Simulation summary

Al<sub>6</sub>AgNiCu<sub>4</sub> (I4/mmm, #139); vdW-DF3-opt2 (remark: doubtful: it includes the strain energy of another functional's geometry); energy of mixing ΔE<sub>mix</sub> (reference states: Cu<sub>2</sub>NiAl<sub>3</sub> and Cu<sub>2</sub>AgAl<sub>3</sub>, both in space group P4/mmm): 35.40 meV/atom